Relaxed structures from a DFT study of interstitial Ni at the Ga core of the 30° Shockley partial in GaP (F-43m)

They can include metastable forms and reference structures, such as a clean host or a free molecule. Learned potentials proposed many of the starting structures, and made any amorphous part.

The defect in the dipole's cell (Ga288NiP288, charge +2), relaxed in r2SCAN:
577
Lattice="20.6184 -18.908 0.9328 19.5518 18.908 -0.8187 0 0 15.4207" pbc="T T T"
P 12.014 9.039 -0.336
Ga 27.618 9.831 -0.264
P 16.533 5.895 -0.167
Ga 25.432 6.684 -0.177
P 18.737 9.034 -0.153
P 25.407 9.036 -0.19
Ga 14.256 9.823 -0.227
P 14.279 12.196 -0.214
Ga 16.598 3.539 -0.098
Ga 23.279 3.533 -0.066
P 23.221 5.89 -0.128
Ga 18.762 6.675 -0.133
Ga 20.963 9.816 -0.145
P 20.965 12.176 -0.118
Ga 16.524 12.969 -0.132
Ga 23.186 12.96 -0.141
P 16.583 15.334 -0.055
P 23.208 15.319 -0.074
P 21.069 2.743 -0.046
Ga 18.829 16.133 -0.026
P 12.472 -0.441 0.149
P 18.972 -0.397 0.081
P 25.596 -0.413 0.095
Ga 14.629 0.397 0.065
Ga 21.186 0.387 0.073
P 16.887 -3.538 0.213
Ga 19.103 -2.754 0.186
Ga 12.493 -2.806 0.284
Ga 25.808 -2.767 0.263
P 28.167 -6.68 0.4
P 30.433 -3.458 0.402
Ga 10.313 -6.053 0.455
Ga 30.406 -5.854 0.49
P 10.345 -3.741 0.461
P 8.068 -6.738 0.577
Ga 5.861 -2.79 0.69
Ga 32.722 -2.749 0.781
P 5.903 -0.414 0.823
Ga 3.756 0.424 0.924
Ga 31.008 0.633 0.927
P 39.628 -0.405 1.054
Ga 37.428 0.404 1.11
P 33.056 -0.415 1.166
P 4.058 2.771 1.155
Ga 6.33 3.538 1.222
P 6.384 5.9 1.325
Ga 33.2 3.64 1.405
P 33.214 5.977 1.463
Ga 8.639 6.652 1.508
P 9.21 -0.601 1.619
P 10.985 2.695 1.632
P 31.008 2.878 1.592
Ga 28.748 6.746 1.644
Ga 10.891 9.845 1.566
Ga 13.213 3.527 1.742
P 13.161 5.889 1.666
P 26.555 5.91 1.744
Ga 15.398 6.675 1.743
P 15.383 9.039 1.714
P 28.742 9.085 1.652
Ga 24.295 9.816 1.747
Ga 26.595 3.554 1.787
P 19.883 5.89 1.805
Ga 22.104 6.674 1.798
P 22.076 9.032 1.781
Ga 17.618 9.819 1.77
P 17.633 12.182 1.796
P 24.291 12.171 1.77
Ga 19.865 12.968 1.819
P 29.074 -0.344 1.935
P 17.725 2.748 1.855
P 24.4 2.747 1.87
Ga 19.947 3.532 1.869
P 19.915 15.33 1.893
Ga 22.143 16.13 1.881
P 15.655 -0.398 2.046
P 22.314 -0.406 2.018
Ga 11.303 0.373 2.002
Ga 17.867 0.394 2.01
Ga 24.513 0.39 2.008
P 18.015 -16.137 2.112
Ga 20.243 -15.339 2.084
P 20.233 -3.542 2.123
Ga 15.78 -2.755 2.143
Ga 22.454 -2.763 2.133
P 20.299 -12.979 2.163
Ga 15.879 -12.161 2.215
Ga 22.533 -12.194 2.177
P 15.872 -9.812 2.245
P 22.553 -9.832 2.208
Ga 18.095 -9.034 2.206
P 18.068 -6.679 2.194
P 24.785 -6.686 2.232
Ga 20.291 -5.9 2.183
P 13.573 -3.557 2.229
P 26.994 -3.527 2.216
Ga 24.79 -9.053 2.255
Ga 13.613 -5.913 2.268
Ga 27.022 -5.899 2.301
Ga 9.187 -2.888 2.312
Ga 29.227 -2.697 2.252
P 29.277 -9.873 2.402
Ga 11.417 -9.06 2.377
P 11.403 -6.716 2.404
P 31.529 -6.678 2.451
Ga 6.954 -5.959 2.517
Ga 33.783 -5.932 2.644
P 6.971 -3.609 2.565
Ga 7.208 0.389 2.632
P 33.837 -3.563 2.713
Ga 36.099 -2.776 2.814
P 2.73 -0.409 2.857
Ga 0.537 0.406 2.906
P 36.312 -0.408 3.026
Ga 34.143 0.447 3.071
P 7.497 2.707 3.139
P 34.261 2.802 3.307
Ga 32.103 6.73 3.413
Ga 9.778 3.439 3.485
Ga 29.876 3.63 3.522
P 9.773 5.829 3.467
P 29.882 5.967 3.542
P 12.013 9.035 3.519
Ga 12.011 6.655 3.569
Ga 14.256 9.813 3.632
Ga 27.627 9.843 3.592
P 14.279 12.182 3.647
P 14.35 2.741 3.712
P 27.716 2.778 3.723
P 16.526 5.89 3.688
P 23.226 5.894 3.728
Ga 18.757 6.674 3.723
Ga 25.438 6.688 3.676
P 18.736 9.035 3.702
P 25.414 9.042 3.665
Ga 20.964 9.82 3.711
P 20.975 12.183 3.737
Ga 16.52 12.964 3.725
Ga 23.2 12.971 3.713
Ga 27.891 0.432 3.833
P 21.076 2.745 3.809
Ga 16.586 3.53 3.76
Ga 23.285 3.538 3.788
P 16.576 15.329 3.803
P 23.251 15.336 3.78
Ga 18.817 16.127 3.833
P 19.007 -0.4 3.935
P 25.692 -0.4 3.932
Ga 14.475 0.392 3.941
Ga 21.21 0.39 3.931
P 21.335 -16.136 4.006
Ga 23.575 -15.34 4.022
Ga 19.115 -2.757 4.042
P 12.231 -0.417 4.046
Ga 16.932 -15.324 4.057
P 16.97 -12.966 4.129
P 23.641 -12.981 4.108
Ga 19.196 -12.182 4.099
P 19.204 -9.823 4.131
Ga 21.434 -9.042 4.132
P 21.417 -6.681 4.117
Ga 16.954 -5.902 4.123
Ga 23.65 -5.905 4.144
P 16.902 -3.545 4.067
P 23.602 -3.542 4.078
Ga 12.439 -2.768 4.143
Ga 25.834 -2.76 4.11
Ga 25.885 -12.205 4.175
P 25.914 -9.837 4.196
Ga 14.761 -9.043 4.185
P 14.738 -6.692 4.179
P 12.546 -9.84 4.267
Ga 28.157 -9.06 4.302
P 28.166 -6.679 4.255
Ga 10.257 -5.893 4.319
Ga 30.405 -5.866 4.345
P 10.22 -3.505 4.33
P 30.422 -3.469 4.255
P 8.059 -6.715 4.434
Ga 5.931 -2.79 4.539
Ga 32.697 -2.781 4.629
P 6.179 -0.423 4.635
Ga 3.932 0.396 4.752
P 32.965 -0.406 4.942
P 39.585 -0.411 4.92
Ga 37.401 0.409 4.972
P 4.087 2.758 5.002
Ga 6.346 3.527 5.064
P 6.392 5.894 5.169
Ga 33.223 3.646 5.266
P 33.211 5.98 5.328
Ga 30.987 0.633 5.395
Ga 8.642 6.652 5.356
Ga 10.891 9.844 5.421
P 10.943 2.67 5.512
P 30.998 2.916 5.468
P 13.149 5.872 5.526
Ga 28.762 6.719 5.489
P 28.748 9.065 5.497
Ga 13.193 3.503 5.607
P 26.559 5.91 5.598
Ga 15.391 6.665 5.601
P 15.38 9.03 5.572
P 22.074 9.03 5.635
Ga 17.616 9.815 5.626
Ga 24.292 9.812 5.6
P 24.286 12.166 5.629
P 17.727 2.748 5.705
P 24.407 2.746 5.723
Ga 19.947 3.534 5.72
Ga 26.598 3.557 5.65
P 19.882 5.89 5.657
Ga 22.102 6.674 5.651
P 17.633 12.18 5.652
Ga 19.866 12.968 5.671
P 19.917 15.331 5.743
Ga 22.147 16.135 5.724
P 15.67 -0.404 5.842
Ga 17.872 0.394 5.829
Ga 24.562 0.391 5.85
Ga 20.237 -15.334 5.942
P 22.347 -0.401 5.869
P 28.997 -0.391 5.853
P 18.007 -16.134 5.97
P 20.296 -12.975 6.019
Ga 22.528 -12.188 6.034
Ga 20.295 -5.898 6.04
P 13.575 -3.564 6.049
P 20.24 -3.539 5.981
Ga 15.779 -2.76 5.981
Ga 22.463 -2.759 5.987
Ga 15.882 -12.162 6.073
P 15.872 -9.812 6.106
P 22.551 -9.827 6.064
Ga 24.788 -9.052 6.112
Ga 18.096 -9.033 6.064
P 18.07 -6.677 6.054
P 24.783 -6.686 6.088
Ga 13.616 -5.92 6.106
P 26.991 -3.534 6.077
Ga 29.236 -2.758 6.135
Ga 11.176 0.364 6.051
Ga 11.417 -9.069 6.192
P 11.405 -6.725 6.192
Ga 27.021 -5.906 6.159
P 29.278 -9.874 6.254
P 31.526 -6.68 6.309
Ga 6.947 -5.968 6.384
Ga 9.156 -2.885 6.38
Ga 33.779 -5.933 6.497
P 6.948 -3.623 6.458
P 33.827 -3.562 6.565
Ga 36.088 -2.779 6.667
P 2.751 -0.401 6.652
Ga 0.547 0.405 6.723
Ga 7.082 0.408 6.685
P 36.257 -0.406 6.872
Ga 34.079 0.448 6.925
P 7.461 2.735 7.015
P 9.155 -0.595 7.066
P 34.248 2.799 7.174
P 9.765 5.842 7.325
Ga 32.097 6.758 7.275
Ga 9.756 3.46 7.354
Ga 29.862 3.629 7.436
P 29.883 5.97 7.41
Ga 12.008 6.658 7.425
P 12.012 9.037 7.374
Ga 27.62 9.827 7.435
P 16.532 5.895 7.544
Ga 25.432 6.683 7.529
P 25.408 9.035 7.517
Ga 14.256 9.818 7.487
P 14.278 12.189 7.503
P 14.373 2.741 7.565
P 27.706 2.778 7.592
Ga 16.597 3.54 7.612
Ga 23.279 3.534 7.64
P 23.221 5.89 7.579
Ga 18.761 6.675 7.577
P 18.736 9.034 7.557
Ga 20.962 9.816 7.566
P 20.966 12.175 7.592
Ga 16.521 12.969 7.579
Ga 23.186 12.959 7.568
P 23.209 15.318 7.636
P 21.069 2.743 7.659
P 16.575 15.337 7.657
Ga 18.823 16.134 7.685
P 18.975 -0.397 7.784
P 25.69 -0.401 7.804
Ga 14.626 0.397 7.775
Ga 21.19 0.386 7.769
Ga 27.883 0.44 7.778
P 21.337 -16.138 7.855
Ga 16.925 -15.328 7.915
Ga 23.581 -15.344 7.867
P 16.887 -3.538 7.922
P 23.601 -3.544 7.933
Ga 19.104 -2.753 7.893
P 12.471 -0.442 7.859
P 16.967 -12.97 7.987
P 23.642 -12.984 7.955
Ga 19.194 -12.184 7.956
Ga 25.888 -12.216 8.024
P 19.205 -9.826 7.986
P 25.913 -9.846 8.049
Ga 14.753 -9.034 8.041
Ga 21.434 -9.044 7.989
P 14.725 -6.681 8.036
P 21.418 -6.684 7.973
Ga 16.945 -5.896 7.978
Ga 23.649 -5.906 8.001
Ga 12.492 -2.806 7.993
Ga 25.831 -2.763 7.974
P 12.527 -9.805 8.122
P 28.162 -6.686 8.114
P 30.419 -3.481 8.134
Ga 28.156 -9.068 8.158
Ga 10.313 -6.055 8.163
Ga 30.401 -5.876 8.208
P 10.344 -3.742 8.17
P 8.069 -6.741 8.282
Ga 5.861 -2.789 8.399
Ga 32.698 -2.774 8.485
P 5.905 -0.413 8.533
Ga 3.759 0.424 8.634
P 32.929 -0.417 8.791
P 39.6 -0.402 8.762
Ga 37.389 0.403 8.819
P 4.059 2.771 8.865
Ga 6.33 3.538 8.933
P 6.383 5.899 9.035
Ga 33.201 3.662 9.131
P 33.21 5.992 9.179
Ga 8.638 6.65 9.219
P 9.212 -0.602 9.33
P 10.985 2.695 9.342
Ga 28.747 6.748 9.341
P 28.741 9.087 9.35
Ga 10.89 9.84 9.279
P 30.997 2.904 9.369
P 13.161 5.889 9.377
P 15.383 9.038 9.427
Ga 13.213 3.527 9.453
Ga 26.586 3.564 9.523
P 19.883 5.889 9.513
P 26.552 5.916 9.452
Ga 15.398 6.674 9.455
Ga 22.103 6.674 9.507
P 22.076 9.031 9.49
Ga 17.619 9.818 9.48
Ga 24.295 9.815 9.455
P 17.634 12.181 9.505
P 24.292 12.171 9.479
Ga 19.865 12.968 9.528
P 17.725 2.747 9.563
P 24.395 2.747 9.575
Ga 19.946 3.532 9.577
P 19.915 15.33 9.6
Ga 22.143 16.13 9.589
P 22.314 -0.406 9.707
P 28.999 -0.385 9.747
Ga 11.304 0.373 9.712
Ga 17.867 0.393 9.714
Ga 24.513 0.39 9.692
P 18.001 -16.139 9.826
Ga 20.235 -15.341 9.796
P 20.233 -3.542 9.83
Ga 22.454 -2.763 9.838
P 15.655 -0.398 9.753
Ga 31.086 0.613 9.799
P 20.295 -12.981 9.874
Ga 15.881 -12.159 9.928
Ga 22.53 -12.197 9.888
P 22.549 -9.835 9.919
Ga 18.095 -9.033 9.916
P 18.068 -6.679 9.903
P 24.778 -6.692 9.944
Ga 20.291 -5.9 9.891
P 13.573 -3.557 9.938
P 26.979 -3.539 9.937
Ga 15.779 -2.755 9.851
P 15.872 -9.81 9.956
Ga 24.786 -9.058 9.966
Ga 13.613 -5.914 9.977
Ga 27.015 -5.911 10.017
Ga 9.188 -2.888 10.021
Ga 29.215 -2.747 10.003
P 29.276 -9.876 10.113
Ga 11.416 -9.061 10.085
P 11.403 -6.716 10.112
P 31.525 -6.685 10.168
Ga 6.954 -5.959 10.222
P 6.972 -3.609 10.273
Ga 7.21 0.389 10.343
Ga 33.775 -5.928 10.355
P 33.816 -3.556 10.425
Ga 36.08 -2.779 10.525
P 2.728 -0.409 10.561
Ga 0.534 0.405 10.606
P 36.264 -0.406 10.737
Ga 34.07 0.394 10.755
P 7.498 2.706 10.849
P 34.23 2.795 11.026
Ga 32.094 6.741 11.13
Ga 9.779 3.439 11.196
P 9.773 5.829 11.178
P 12.013 9.034 11.231
Ga 29.843 3.701 11.282
P 29.859 6.023 11.258
Ga 12.012 6.654 11.281
Ga 14.255 9.818 11.343
Ga 27.624 9.849 11.293
P 14.351 2.741 11.422
P 27.701 2.776 11.441
P 16.527 5.889 11.399
P 23.224 5.894 11.435
Ga 18.759 6.673 11.433
Ga 25.435 6.691 11.388
P 18.738 9.034 11.412
P 25.413 9.045 11.374
Ga 20.966 9.819 11.421
P 14.278 12.189 11.356
P 20.976 12.182 11.446
Ga 16.521 12.964 11.432
Ga 23.201 12.971 11.422
P 21.074 2.745 11.516
Ga 16.588 3.529 11.47
Ga 23.282 3.537 11.499
P 16.576 15.328 11.506
P 23.252 15.335 11.488
Ga 18.817 16.128 11.538
P 19.004 -0.401 11.638
P 25.606 -0.406 11.639
Ga 21.206 0.389 11.627
Ga 27.784 0.417 11.591
P 21.333 -16.138 11.713
Ga 23.574 -15.342 11.731
Ga 19.114 -2.758 11.749
Ga 14.478 0.392 11.651
Ga 16.922 -15.328 11.777
P 16.962 -12.969 11.843
P 23.639 -12.983 11.818
Ga 19.191 -12.186 11.81
P 19.199 -9.826 11.841
Ga 21.429 -9.047 11.843
P 21.409 -6.687 11.828
Ga 16.955 -5.901 11.833
P 23.584 -3.551 11.788
P 16.902 -3.545 11.776
Ga 25.809 -2.763 11.828
P 12.233 -0.416 11.756
Ga 25.883 -12.208 11.885
P 25.91 -9.842 11.906
Ga 14.761 -9.04 11.897
P 14.738 -6.689 11.889
Ga 23.64 -5.913 11.856
Ga 12.44 -2.768 11.853
Ni 32.07 1.428 11.883
P 12.545 -9.831 11.979
Ga 28.154 -9.066 12.014
P 28.158 -6.687 11.97
Ga 10.258 -5.893 12.028
P 10.22 -3.505 12.04
P 30.405 -3.482 11.986
P 8.058 -6.71 12.139
Ga 30.397 -5.873 12.062
Ga 5.932 -2.792 12.249
Ga 32.671 -2.742 12.337
P 6.179 -0.424 12.344
Ga 3.932 0.396 12.458
P 39.585 -0.41 12.615
Ga 37.401 0.411 12.668
P 4.087 2.758 12.71
P 32.861 -0.394 12.757
Ga 6.347 3.527 12.773
P 6.393 5.894 12.879
Ga 33.194 3.661 13.019
P 33.204 5.991 13.043
Ga 8.643 6.653 13.067
Ga 10.893 9.847 13.133
P 10.944 2.671 13.222
P 30.945 2.947 13.182
P 13.15 5.872 13.237
Ga 28.738 6.761 13.201
P 28.738 9.096 13.207
Ga 13.194 3.503 13.318
P 26.551 5.912 13.31
Ga 15.392 6.665 13.311
P 15.38 9.032 13.281
P 22.075 9.03 13.346
Ga 17.617 9.816 13.335
Ga 24.293 9.813 13.311
P 24.286 12.166 13.34
P 17.729 2.747 13.416
P 24.398 2.748 13.434
Ga 19.948 3.532 13.431
Ga 26.596 3.556 13.377
P 19.884 5.889 13.368
Ga 22.104 6.673 13.362
P 17.634 12.18 13.36
Ga 19.866 12.968 13.38
P 19.917 15.332 13.449
Ga 22.147 16.135 13.432
P 28.826 -0.419 13.523
Ga 17.878 0.393 13.54
Ga 20.235 -15.335 13.65
P 15.674 -0.403 13.553
P 22.306 -0.406 13.578
Ga 24.504 0.391 13.56
P 18.005 -16.135 13.681
P 20.293 -12.978 13.729
Ga 22.526 -12.192 13.744
P 20.23 -3.544 13.692
Ga 15.781 -2.759 13.692
Ga 22.45 -2.764 13.698
Ga 15.877 -12.16 13.787
P 15.87 -9.811 13.818
P 22.546 -9.833 13.774
Ga 24.782 -9.06 13.823
Ga 18.094 -9.035 13.775
P 18.066 -6.679 13.765
P 24.77 -6.698 13.799
Ga 13.617 -5.917 13.817
Ga 20.29 -5.902 13.751
P 13.576 -3.561 13.76
P 26.959 -3.555 13.79
Ga 29.184 -2.74 13.84
Ga 11.177 0.364 13.761
Ga 11.416 -9.063 13.906
P 11.406 -6.72 13.903
Ga 27.004 -5.918 13.872
Ga 30.863 0.598 13.859
P 29.279 -9.873 13.965
P 31.53 -6.676 14.02
Ga 6.948 -5.969 14.095
Ga 9.156 -2.885 14.09
Ga 33.779 -5.911 14.202
P 6.948 -3.624 14.169
P 33.831 -3.534 14.265
Ga 36.102 -2.777 14.374
P 2.752 -0.401 14.358
Ga 0.549 0.406 14.425
Ga 7.08 0.407 14.395
P 36.323 -0.415 14.579
Ga 34.146 0.392 14.663
P 7.461 2.735 14.725
P 9.155 -0.595 14.776
P 34.258 2.77 14.885
P 9.765 5.842 15.035
Ga 32.088 6.762 14.991
Ga 9.756 3.46 15.064
P 29.858 6.022 15.112
Ga 12.009 6.659 15.135
Ga 29.858 3.698 15.165
P 14.374 2.741 15.276
P 27.713 2.754 15.295
Ga 27.776 0.375 15.465
P 21.339 -16.138 15.561
Ga 16.92 -15.332 15.627
Ga 23.582 -15.344 15.575
P 23.584 -3.554 15.646
P 16.967 -12.973 15.696
P 23.644 -12.984 15.665
Ga 19.192 -12.187 15.666
Ga 25.89 -12.215 15.734
P 19.202 -9.829 15.697
Ga 21.43 -9.048 15.7
P 14.725 -6.678 15.748
P 21.411 -6.689 15.685
Ga 16.945 -5.895 15.69
Ga 23.64 -5.913 15.712
P 12.528 -9.8 15.836
P 25.915 -9.844 15.759
Ga 14.752 -9.031 15.753
Ga 28.158 -9.063 15.868
